{"compound": "Co2Zn2Al", "space_group": "I4/mmm", "method": "r2SCAN+rVV10", "theoretical E_gap [eV]": 0.00}
{"compound": "NbV2Pd9", "space_group": "I4/mmm", "system": "double counting: fixed, bands: r2scan, kelvin: 600", "method": "r2SCAN+DMFT at 600 K with a fixed double counting", "magnetic-ion contribution to the states at the poorer edge of the DMFT gap (0 if there is no gap or a wide band sets it) [%]": 0.00}
{"compound": "monoclinic FeScAlCrTe₆", "space_group": "Cm", "method": "r2SCAN+rVV10", "theoretical density [g/cm3]": 5.44, "DOS at the Fermi level [per eV per atom]": 0.38}
{"compound": "monoclinic Eu₃Cu₂Se₄", "space_group": "C2/m", "method": "r²SCAN", "theoretical density [g/cm3]": 6.71, "E_hull (compound itself excluded from the hull) [meV per atom]": 98, "cohesive energy Ec [eV/atom]": 4.25, "DOS at the Fermi level [per eV per atom]": 0.16}
{"compound": "tetragonal CrSCl", "space_group": "I4₁/a", "system": "(101) surface", "method": "r2SCAN+rVV10", "surface energy [J/m2]": 0.56}
{"compound": "monoclinic Rb₃Na₂SiP₃", "space_group": "P2₁/c", "method": "LAK", "theoretical Eg (direct) [eV]": 1.60, "theoretical Eg (with SOC) [eV]": 1.59}
{"compound": "CsFeSe2", "space_group": "C2/c", "method": "r²SCAN", "shear modulus of elasticity [GPa]": 7, "elastic modulus [GPa]": 17}
{"compound": "triclinic Rb₅GeO₃(NH)(NH₂)", "space_group": "P1̄", "method": "G0W0 with the Bethe-Salpeter equation (from r2SCAN)", "theoretical optical bandgap at the G0W0/BSE level [eV]": 3.29, "lowest direct exciton energy (G0W0+BSE) [eV]": 3.29, "theoretical exciton binding energy Eb accounted for in the optical band gap [eV]": 0.77}
{"compound": "hexagonal MgAl₂TiO₆", "space_group": "P6₃mc", "method": "r²SCAN", "heat of formation [eV/atom]": -3.27}
{"compound": "tetragonal Ba₂MnF₇", "space_group": "I4cm", "method": "r2SCAN+U", "theoretical density [g/cm3]": 4.92, "E_hull (compound itself excluded from the hull) [meV per atom]": 15}
{"compound": "monoclinic Ca₃MoO₅", "space_group": "P2₁/c", "method": "r²SCAN", "largest local moment [μB]": 0.99, "Js [T]": 0.00, "energy by which FM order is favored over the best competing order [meV per magnetic atom]": -5}
{"compound": "tetragonal Fe₈Pd₉Pt₉", "space_group": "P4/m", "method": "r²SCAN", "shear modulus of elasticity [GPa]": 72, "elastic modulus [GPa]": 194}
{"compound": "LiMgH3", "space_group": "Cmcm", "method": "r²SCAN", "theoretical density [g/cm3]": 1.22, "E_hull (compound itself excluded from the hull) [meV per atom]": 49, "cohesive energy Ec [eV/atom]": 2.36}
{"compound": "monoclinic Fe₅Te₂I₈", "space_group": "Cm", "method": "r2SCAN+U+rVV10", "heat of formation [eV/atom]": -0.24}
{"compound": "orthorhombic RuNb₂O₅", "space_group": "Cmcm", "method": "r²SCAN", "theoretical density [g/cm3]": 6.25, "E_hull (compound itself excluded from the hull) [meV per atom]": 526, "cohesive energy Ec [eV/atom]": 6.17, "DOS at the Fermi level [per eV per atom]": 0.22}
{"compound": "monoclinic Li₂Ca₂NdYF₁₂", "space_group": "Pc", "system": "(011) surface", "method": "r²SCAN", "surface energy [J/m2]": 0.74}